First-principles data

DFT-r2SCAN gives YSc2Ga2 (space group P4/mbm) a mean Bader charge (Y) of 1.11 e, a mean Bader charge (Sc) of 1.38 e and a mean Bader charge (Ga) of -1.93 e.
DFT-r2SCAN gives ZnBeSe2 (space group Cm) a mean Bader charge (Zn) of 0.82 e, a mean Bader charge (Be) of 1.64 e and a mean Bader charge (Se) of -1.23 e.
r2SCAN+rVV10 predicts that C12H16BrFN2Pd (space group P-1) has a mean Bader charge (N) of -1.31 e, a mean Bader charge (H) of 0.09 e, a mean Bader charge (Pd) of 0.55 e, a mean Bader charge (C) of 0.16 e, a mean Bader charge (Br) of -0.59 e and a mean Bader charge (F) of -0.70 e.
DFT-r2SCAN predicts that La4Co2Cd3 (space group P2/m) has a mean Bader charge (La) of 1.17 e, a mean Bader charge (Co) of -0.98 e and a mean Bader charge (Cd) of -0.90 e.
DFT-r2SCAN gives iron mononitride (space group F-43m) a mean Bader charge (Fe) of 1.43 e and a mean Bader charge (N) of -1.43 e.
DFT-r2SCAN gives Sc4AuC2Bi (space group P-6m2) a mean Bader charge (Sc) of 1.66 e, a mean Bader charge (Au) of -1.24 e, a mean Bader charge (C) of -2.25 e and a mean Bader charge (Bi) of -0.91 e.
DFT-r2SCAN gives SrPd6SiAs3 (space group P-6m2) a mean Bader charge (Sr) of 1.38 e, a mean Bader charge (Pd) of -0.23 e, a mean Bader charge (Si) of 0.67 e and a mean Bader charge (As) of -0.23 e.
DFT-r2SCAN gives Sr2PdSi3 (space group P6/mmm) a mean Bader charge (Sr) of 1.39 e, a mean Bader charge (Pd) of -1.05 e and a mean Bader charge (Si) of -0.58 e.
DFT-r2SCAN predicts that TiPdPt14 (space group P4/mmm) has a mean Bader charge (Ti) of 1.71 e, a mean Bader charge (Pd) of 0.18 e and a mean Bader charge (Pt) of -0.14 e.
DFT-r2SCAN predicts that Ba2AuZn7 (space group P-4m2) has a mean Bader charge (Ba) of 1.25 e, a mean Bader charge (Au) of -0.91 e and a mean Bader charge (Zn) of -0.23 e.
DFT-r2SCAN predicts that Sc2Ni3Zn (space group P63/mmc) has a mean Bader charge (Sc) of 1.49 e, a mean Bader charge (Ni) of -0.86 e and a mean Bader charge (Zn) of -0.39 e.
DFT-r2SCAN predicts that Nb2W3Mo2 (space group C2/m) has a mean Bader charge (Nb) of 0.70 e, a mean Bader charge (W) of -0.30 e and a mean Bader charge (Mo) of -0.25 e.
r2SCAN+U+rVV10 gives Cs2KCrCl6 (space group Fm-3m) a mean Bader charge (Cs) of 0.88 e, a mean Bader charge (K) of 0.84 e, a mean Bader charge (Cr) of 1.68 e and a mean Bader charge (Cl) of -0.72 e.
r2SCAN+U gives CaFe2AmO6 (space group P21) a mean Bader charge (Ca) of 1.61 e, a mean Bader charge (Fe) of 1.88 e, a mean Bader charge (Am) of 2.34 e and a mean Bader charge (O) of -1.29 e.
DFT-r2SCAN gives Ca5Pd (space group Pnma) a mean Bader charge (Pd) of -3.42 e.
DFT-r2SCAN gives Heusler DyPd2Sn a mean Bader charge (Dy) of 1.62 e, a mean Bader charge (Pd) of -0.83 e and a mean Bader charge (Sn) of 0.04 e.
r2SCAN+U predicts that K2PuCl5 (space group Pnma) has a mean Bader charge (K) of 0.87 e, a mean Bader charge (Pu) of 2.08 e and a mean Bader charge (Cl) of -0.76 e.
DFT-r2SCAN predicts that Li5NbO5 (space group C2/c) has a mean Bader charge (Li) of 0.89 e, a mean Bader charge (Nb) of 2.72 e and a mean Bader charge (O) of -1.44 e.
r2SCAN+rVV10 predicts that Rb4HBr2Cl (space group P2/m) has a mean Bader charge (Rb) of 0.83 e, a mean Bader charge (H) of -0.79 e, a mean Bader charge (Br) of -0.83 e and a mean Bader charge (Cl) of -0.85 e.
r2SCAN+rVV10 predicts that CsKVS3 (space group C2/m) has a mean Bader charge (Cs) of 0.81 e, a mean Bader charge (K) of 0.84 e, a mean Bader charge (V) of 1.51 e and a mean Bader charge (S) of -1.05 e.
DFT-r2SCAN predicts that Mg3Au2Sn (space group P4/mmm) has a mean Bader charge (Mg) of 1.59 e, a mean Bader charge (Au) of -1.81 e and a mean Bader charge (Sn) of -1.14 e.
DFT-r2SCAN gives ScFe2C2 (space group Fddd) a mean Bader charge (Sc) of 1.65 e, a mean Bader charge (Fe) of 0.49 e and a mean Bader charge (C) of -1.32 e.
r2SCAN+U gives CoPO4·H2O (space group C2/c) a mean Bader charge (Co) of 1.85 e, a mean Bader charge (H) of 0.66 e, a mean Bader charge (P) of 3.89 e and a mean Bader charge (O) of -1.41 e.
DFT-r2SCAN predicts that Li2Ti3O7 (space group P21/m) has a mean Bader charge (Li) of 0.90 e, a mean Bader charge (Ti) of 2.32 e and a mean Bader charge (O) of -1.25 e.